DFT results

According to r²SCAN+rVV10, NpLiRbSe3 (space group Cmcm) has an average volume of rubidium atoms by Bader partitioning of 28.2 Å^3, an average volume of lithium atoms by Bader partitioning of 3.5 Å^3, an average volume of neptunium atoms by Bader partitioning of 20.4 Å^3 and an average volume of selenium atoms by Bader partitioning of 38.5 Å^3.